DFT results

Crystal  Symmetry  Case  Theory  Remark  Result
trigonal WMoCu2Al8  P312, No. 149  Zn substituting for Al (ZnAl) (next to 6 Al, 3 Cu and 3 W), 1 in 24  r2SCAN meta-GGA  -  substitution energy 0.49 eV
tetragonal ScRhPt2  P4/mmm, No. 123  Ta substituting for Sc (TaSc), 1 in 8  r2SCAN+SOC  -  density of states within about 0.4 eV of the Fermi level 0.709 states/eV per atom
triclinic AgNiSO4F  P-1, No. 2  neutral missing F atom (VF), 32-atom cell, from the pure elements  r2SCAN+rVV10  -  formation energy 5.03 eV
hexagonal Ba2SrAg6  P6/mmm, No. 191  -  DFT (PBEsol)  -  density of states within about 0.4 eV of the Fermi level 0.399 states/eV per atom; shear modulus (Hill average) 17.04 GPa; Young's modulus (Hill average) 44.76 GPa; elastic constant C11 79.77 GPa; elastic constant C12 47.83 GPa; elastic constant C13 26.90 GPa
rhombohedral AgSnBi  R-3m, No. 166  (11-20) surface plane, 9.0 Å film  HSE06 hybrid DFT  -  calculated band gap 0.00 eV
Nb3V2N5  P-6m2  neutral N vacancy (next to 3 Nb and 3 V), 40-atom cell  HSE06 hybrid DFT  -  density of states within about 0.4 eV of the Fermi level 0.171 states/eV per atom
monoclinic double perovskite Sr2ScNbO6  -  (010) surface plane, 11.4 Å film  optPBE-vdW  -  electron affinity 2.98 eV
tetragonal CuAu23Si4  I4/mmm, No. 139  -  DFT (PBEsol)  -  density of states within about 0.4 eV of the Fermi level 0.313 states/eV per atom
cubic Nb2VMo  F-43m, No. 216  (110) surface plane, 4.5 Å film  HSEsol  -  calculated band gap 0.00 eV
Cd5S3SeTe  Imm2  -  DFT (PBEsol)  -  volume 27.1 Å³/atom
CaCuO2  Cmcm  neutral Ca vacancy, 32-atom cell  r2SCAN+D3(BJ)-ATM  -  density of states within about 0.4 eV of the Fermi level 0.172 states/eV per atom
CeCoGe3  I4mm  (100) surface, 10.6 Å film  DFT-LDA  -  work function 4.28 eV
hexagonal TaCo6Ge6  P6/mmm, No. 191  (10-11) surface plane, 3.7 Å film  r2SCAN meta-GGA  -  mean distance to the nearest neighbour 2.302 Å; distance between the film's outermost nuclei 3.867 Å; shortest distance between two atoms 2.211 Å
tetragonal Ca2Ni3P4  P-4m2, No. 115  Co substituting for Ni (CoNi) (site 1 of 3), 1 in 12  DFT (PBEsol)  -  substitution energy 0.16 eV
hexagonal Hf3Rh2PdAl3  P-62m, No. 189  (10-10) surface plane, 6.2 Å film  DFT (PBEsol)  -  density of states within about 0.2 eV of the Fermi level 1.007 states/eV per atom
RuNiCu2Al4  Amm2  Cd substituting for Al (site 1 of 2), 1 in 16  MACE-MPA-0 (machine-learned potential)  -  substitution energy 1.44 eV
cubic SnAu  Pm-3m, No. 221  (110) surface plane, 12.3 Å film  MS0  -  density of states within about 0.2 eV of the Fermi level 0.410 states/eV per atom
rhombohedral LaGe3  R-3m, No. 166  neutral He interstitial (He_i), 48-atom cell, Ge-rich  SG4  doubtful: it includes the strain energy of another functional's geometry  formation energy 2.25 eV
tetragonal FePdAl2  P4/mmm, No. 123  (110) surface plane, 8.3 Å film  AM05  -  magnetic moment 0.19 μB/atom
monoclinic CoTaNbSe6  Cm, No. 8  -  rev-vdW-DF2  doubtful: the cell and its end members may not have kept one structure  energy of mixing from CoTa2Se6 and CoNb2Se6 in the C2/m structure -0.084 meV/atom
tetragonal CsLiCdTe2  I-4m2, No. 119  -  HSE06 hybrid DFT  -  bulk modulus 18 GPa
monoclinic Zr3N2  C2/m, No. 12  Ti substituting for Zr (TiZr) (site 1 of 2), 1 in 21  r2SCAN meta-GGA  -  lattice constant a 5.569 Å; lattice constant b 9.850 Å; lattice constant c 3.261 Å; mean distance from the doped site to its 4 nearest neighbours 2.216 Å; change in volume per atom -1.062 %
monoclinic In3Ga2PAs4  Cm, No. 8  (010) surface plane, 8.3 Å film  SevenNet-l3i5 (machine-learned potential)  -  surface energy 0.49 J/m2
monoclinic Ca6AuZn5  C2/m, No. 12  -  SG4  -  density of states within about 0.4 eV of the Fermi level 0.657 states/eV per atom